First-principles data

formula	theory	remark	200 °C forward rate constant, log10(k/s⁻¹)	300 °C forward rate constant, log10(k/s⁻¹)	400 °C forward rate constant, log10(k/s⁻¹)
loss of one F atom from adsorbed SiHF$_{2}$ to the Ru(0001) surface, leaving SiHF* and F*	harmonic transition-state theory on rev-vdW-DF2	this method missed its lab check on barriers; further bonds break past the saddle	1.2	3.2	4.7